{"compound": "triniobium aluminide", "space_group": "Pm-3n", "system": "random distribution of niobium vacancies, concentration 8% on the niobium sublattice, 6.2 per 100 sites overall", "method": "DFT (PBEsol)", "crystallographic density Dx [g/cm3]": 6.98, "relative volume difference from the pristine crystal with the same number of sites (uncertain by 0.5 percentage points or more) [%]": -2.4}
{"compound": "O_i point defect near the interface of a-HfO₂ on a-InGaZn₄O₇", "system": "distance to interface 1 = 0.5 Å, in a-InGaZn₄O₇, CN(O) = 2 at q = +2, CN(Hf) = 2 and CN(Zn) = 1 at q = -2", "method": "HSE06 hybrid DFT", "remark": "one site in one model; the defect moves or rebonds away from this site", "net magnetic moment (spin only) in charge state 0 [Bohr magnetons]": 0.00, "nearest-neighbor distance of the O atom, to Zn, charge state 0 [Å]": 1.971, "IAO-based partial atomic charge on O at total charge 0 [e]": -0.90}
{"compound": "HfSiO4", "space_group": "I41/amd", "system": "Al on Si's site next to Si on Hf's site, in its lowest form at each charge", "method": "HSE06 hybrid DFT", "remark": "the pair may not be bound; not checked against measurements", "charge-state -3 relaxation volume, Fermi level pinned to the valence band edge [Å^3]": 17.3, "trace of the relaxation volume tensor for q = -3, EF at the CBM [Å^3]": 5.4, "sensitivity of the defect formation energy to biaxial tensile strain in the (001) plane, charge state -3, electron chemical potential at the VBM [meV/%]": -240, "strain derivative of the defect formation energy for uniaxial stress along [100] (tensile strain positive), charge state -3, EF at the VBM, minimum over defect orientations [meV/%]": -120, "max. dE_f/dε over orientations (uniaxial stress ∥ [100], tensile ε > 0, q = -3, EF = E_VBM) [meV/%]": -109}
{"compound": "gas–solid reaction 5 TiI₄(g) + 23 SiCl₄(g) + 16 H₂(g) → Ti₅Si₃(s) + 20 SiCl₃I(g) + 32 HCl(g)", "method": "RPBE//rev-vdW-DF2", "remark": "this method missed its lab check, putting depositions too far uphill", "reaction energy (electronic) [eV]": 26.80, "ΔG_rxn (200 °C, each gas at 1 bar) [eV]": 19.61, "ΔG_rxn (300 °C, each gas at 1 bar) [eV]": 18.09, "ΔG_rxn (400 °C, each gas at 1 bar) [eV]": 16.60}
{"compound": "amorphous InGaO_x (In/Ga = 1/2)", "system": "O atom (bonded to 1 In and 2 Ga at 1.80 to 2.22 Å), defect-free, melt-quenched sample 8", "method": "LAK on r2SCAN geometries", "remark": "such values missed their lab check; a learned potential made the glass", "electric quadrupole coupling constant C_Q of the O-17 nucleus [MHz]": 3.99}
{"compound": "an isolated pair of neutral Lu and Re atoms", "system": "lowest electronic state found, spin-unrestricted", "method": "scalar-relativistic r2SCAN", "excess of α over β electrons at an interatomic distance of 0.4 Å": 2, "excess of α over β electrons at an interatomic distance of 0.45 Å": 2, "excess of α over β electrons at an interatomic distance of 0.6 Å": 0.00, "excess of α over β electrons at an interatomic distance of 0.7 Å": 0.00, "excess of α over β electrons at an interatomic distance of 0.8 Å": 0.00, "excess of α over β electrons at an interatomic distance of 0.9 Å": 0.00}
{"compound": "amorphous GaZnO_x (Ga/Zn = 2/1)", "system": "Ga atom (bonded to 4 O at 1.81 to 1.94 Å), defect-free, melt-quenched sample 4", "method": "LAK on r2SCAN geometries", "remark": "such values missed their lab check; a learned potential made the glass", "⁷¹Ga quadrupolar coupling constant C_Q [MHz]": 23.2}
{"compound": "gaseous Mn(C4H11NO)(acac)2 (C4H11NO has SMILES CN(C)CCO)", "system": "from the crystal with space group P-1, Z = 2 per primitive cell", "method": "r2SCAN on an unrelaxed geometry taken from a crystal", "E[S = 3/2] − E[S = 5/2] [kJ mol⁻¹]": 157, "E[S = 1/2] − E[S = 5/2] [kJ mol⁻¹]": 193}
{"compound": "the reaction 2 MoCl5(g) + 5/2 N2H4(g) → Mo2N(s) + 2 N2(g) + 10 HCl(g)", "method": "r2SCAN+rVV10//rev-vdW-DF2", "remark": "this method missed its lab check, putting depositions too far uphill", "reaction energy (electronic) [eV]": 0.28, "ΔG_rxn (200 °C, each gas at 1 bar) [eV]": -5.54, "ΔG_rxn (300 °C, each gas at 1 bar) [eV]": -6.50, "ΔG_rxn (400 °C, each gas at 1 bar) [eV]": -7.48}
{"compound": "interstitial Cl inside the layer in free-standing monolayer ZrNCl (β)", "method": "HSE06 hybrid DFT", "remark": "a further charge may be stable; its charges may be different centres; a charge is only barely stable", "q at EF = E_VBM + Eg/2 [e]": 1, "upper limit of the stable charge-state range [e]": 2, "most negative stable charge state [e]": -1}
{"compound": "gas-phase reaction of Pt(CH₃)₂(CO) with Cl₂ giving the oxidative-addition product Pt(CH₃)₂Cl₂(CO)", "method": "ωB97M-V//ωB97X-D3(BJ)", "remark": "this method missed its lab check on transition metals' reaction enthalpies", "enthalpy of reaction at 298 K [kJ mol⁻¹]": -223.7, "Gibbs free energy of reaction at 100 °C and 1 bar [kJ mol⁻¹]": -166.4, "Gibbs free energy of reaction at 200 °C and 1 bar [kJ mol⁻¹]": -151.0, "Gibbs free energy of reaction at 300 °C and 1 bar [kJ mol⁻¹]": -135.7, "Gibbs free energy of reaction at 400 °C and 1 bar [kJ mol⁻¹]": -120.6}
{"compound": "unpassivated germanium (100) in the p(2×2) tilted-dimer structure", "system": "N atom (bonded to 2 C and Sn, and to Ge of the surface; one of 2 alike) of intact adsorbed Sn(NMe2)4, adsorption density 0.78 nm⁻²", "method": "HSE06 ΔSCF on r2SCAN+rVV10 geometries", "remark": "not checked against measurements; at best metastable, as a reacted form is lower; less sure, as electrons probably drifted into a level that the hole pulls down", "N 1s XPS peak shift in binding energy, referenced to the N site bonded to 2 C and Sn in the gas-phase TDMASn precursor [eV]": 0.65}
{"compound": "α-Ga₂O₃ (R-3c) doped with Ta on 6.25% of the Ga sites (2.6×10²¹ cm⁻³)", "system": "regularly spaced neutral dopants, constrained to the pristine r2SCAN cell, no SO coupling", "method": "TASK on r2SCAN geometries", "remark": "not checked against measurements; one dopant per cell can't show mixed charge states; dopant states pin the Fermi level, so the carrier count is an estimate", "number of delocalised electrons contributed per dopant": 0.10}
{"compound": "Y atom inserted into amorphous MoN", "system": "initially placed in the largest voids and relaxed, averaged over sites", "method": "r2SCAN meta-GGA", "remark": "a learned potential made the glass", "Bader partial charge of yttrium at the transition state of the lowest-activation-energy hop [e]": 1.91, "Bader volume of Y at the saddle point of the lowest-barrier hop [Å^3]": 12.8, "magnetic moment of Y at the saddle point of the lowest-barrier hop [Bohr magnetons]": 0, "nearest-neighbor distance of Y at the saddle point of the lowest-barrier hop [Å]": 2.19}
{"compound": "GaEt3 adsorbed on bare In0.5Ga0.5As(110)", "system": "adsorbed without dissociation, 0.69/nm²", "method": "rev-vdW-DF2//r2SCAN+rVV10", "remark": "the same calculation in r2SCAN+rVV10 missed its lab check; the alloy is an ordered stand-in", "adsorption energy, defined as E(adsorbate/surface) − E(surface) − E(free adsorbate) [eV]": -1.08}
{"compound": "α-Ga₂O₃ (R-3c) doped with Sn on 3.12% of the Ga sites (1.3×10²¹ cm⁻³)", "system": "regularly spaced neutral dopants, constrained to the pristine r2SCAN cell, no SO coupling", "method": "TASK on r2SCAN geometries", "remark": "not checked against measurements", "number of delocalised electrons contributed per dopant": 1}
{"compound": "reaction SiHCl3* → SiHCl2* + Cl* on Si-terminated IrSi(011) (axes b < a < c) precovered with 7.6 Cl per nm²", "system": "slab area 1.57 × 10⁻¹⁴ cm² per cell", "method": "RPBE//rev-vdW-DF2", "remark": "the layer rearranges into a higher form than its reference, and a lower one may exist", "TS energy vs. gas-phase reactant [eV]": 3.50}
{"compound": "monolayer-H-covered 4H-SiC(000-1), one H per top-layer C atom", "system": "etch step (*Si)3CH + I(g) → (*Si)3C• + HI(g) (I• taking H), periodic surface cell, 0.98 nm² in area", "method": "HSE06-D3(BJ)//r2SCAN+rVV10 with a ωB97M-V cluster correction", "remark": "not checked against measurements; on the hexagonally stacked one of this polytype's two terraces; without the halogen atom's spin-orbit coupling", "energy of the separated products relative to the separated reactants [eV]": 1.24}
{"compound": "amorphous InZnO_x (In/Zn = 2/1)", "system": "15 O atoms (those within 4 Å of the defect) at an O vacancy holding one H (charge -1; as H on metal; the missing O was bonded to 2 In and 2 Zn; nearest metals Zn at 1.8 Å, In at 1.8 Å, Zn at 2.3 Å, In at 2.3 Å and Zn at 3.3 Å)", "method": "r2SCAN meta-GGA", "remark": "not checked against measurements; a learned potential made the glass; the structure isn't a minimum in HSE06; it may ionize in a larger cell; metals trap two of the electrons, and in HSE06 such forms are almost never as stable as charge +1; without the cell's charged background, about 0.2 eV higher per unit of positive charge", "mean initial-state chemical shift in O 1s binding energy with respect to the same sites in the defect-free host [eV]": -0.01}
{"compound": "magnesium monoxide", "system": "F_O-Ga_Mg, lowest-energy structure taken separately for each charge", "method": "HSE06 hybrid DFT", "remark": "the pair may not be bound; not checked against measurements", "lowest diagonal component of the elastic dipole tensor in its principal axes, for charge state +2 and a Fermi level at the valence band edge (positive if it swells the crystal) [eV]": 3.2, "median eigenvalue of Pij for q = +2 and EF = Ev (positive = lattice expansion) [eV]": 3.2, "largest eigenvalue of the defect force-dipole tensor at charge +2, with the Fermi level at the valence band edge (positive when the defect expands the lattice) [eV]": 5.6}
{"compound": "Ru(acac)3 adsorbed on hydroxylated anatase TiO2(001), with 4.7 terminal OH per nm²", "system": "adsorbed without dissociation, 0.39/nm²", "method": "r2SCAN+rVV10", "remark": "the gap nearly closes, so it's sensitive to the cell and method; the real surface's reconstruction is left out", "Q_Bader(adsorbate), net [e]": 0.09, "adsorbate-induced shift of the vacuum level [eV]": -0.69, "absolute Hirshfeld spin moment of the adsorbate [Bohr magnetons]": 1.00}
{"compound": "β-Si3N4", "space_group": "P63/m", "system": "Mg on Si's site next to Ti on Si's site, charge -2, atom: Ti with 4 N at 1.77 to 1.92 Å, part of the defect", "method": "PBEsol ΔSCF on r2SCAN geometries", "remark": "such values missed their lab check, which had only other elements", "Ti 2p core-level binding energy shift relative to substitutional Ti on the Si site in charge state 0 [eV]": -1.35}
{"compound": "AlN(10-10):F,H (F on each top Al, H on each top N)", "system": "recoil ejection of N from the surface, N recoil perpendicular to and away from the surface, site 2.47 Å below the outermost atom, 4 N–Al surface bonds, cell area 0.93 nm², 0 K", "method": "r2SCAN molecular dynamics", "remark": "not checked against measurements", "estimated kinetic energy remaining in the outward motion of N once free of the surface, given a recoil of 20.99 eV [eV]": 4.13}
{"compound": "reaction SiH3Cl* → SiH3* + Cl* on Si-terminated PtSi(011) (axes b < a < c) precovered with 3.8 CH2CHCH2 per nm²", "system": "slab area 1.58 × 10⁻¹⁴ cm² per cell", "method": "harmonic transition-state theory on RPBE//rev-vdW-DF2", "remark": "the barrier may be too high, as the path starts above the reactants' lowest state; the reactant is unbound in this method, so this means little", "log10 k_fwd (s⁻¹) at 200 °C": -4.2, "log10 k_fwd (s⁻¹) at 300 °C": -1.5, "log10 k_fwd (s⁻¹) at 400 °C": 0.4}